Computed values

CsPuVSe4 (P21/m) was studied in r2SCAN+rVV10, where its E_VBM − E_VBM(opposite spin) equals 1.16 eV and its opposite-spin CBM relative to the overall CBM equals 0.93 eV.
jarosite-type KFe3(SeO4)2(OH)6 was studied in r2SCAN+U, where its E_VBM − E_VBM(opposite spin) equals 0.50 eV and its opposite-spin CBM relative to the overall CBM equals 0.15 eV.
Ba2EuCl7 (P21/c) was studied in r2SCAN+rVV10, where its E_VBM − E_VBM(opposite spin) equals 0.10 eV and its opposite-spin CBM relative to the overall CBM equals 4.14 eV.
Within r2SCAN+rVV10, UI2Br2 (C2/c) is found to have an E_VBM − E_VBM(opposite spin) of 0.42 eV and an opposite-spin CBM relative to the overall CBM of 1.02 eV.
Ag3Mg(AsO4)2 (P1) was studied in r2SCAN, where its E_VBM − E_VBM(opposite spin) equals 0.03 eV and its opposite-spin CBM relative to the overall CBM equals 1.42 eV.
CuCoV2O7 (P1) was studied in r2SCAN+U, where its E_VBM − E_VBM(opposite spin) equals 0.11 eV and its opposite-spin CBM relative to the overall CBM equals 1.22 eV.
Cs3Ag2PuCl8 (C2/m) was studied in r2SCAN+U, where its E_VBM − E_VBM(opposite spin) equals 0.53 eV and its opposite-spin CBM relative to the overall CBM equals 1.57 eV.
Within r2SCAN+U, Na2Cu(NO3)4 (P2_1/c) is found to have an E_VBM − E_VBM(opposite spin) of 0.41 eV and an opposite-spin CBM relative to the overall CBM of 1.49 eV.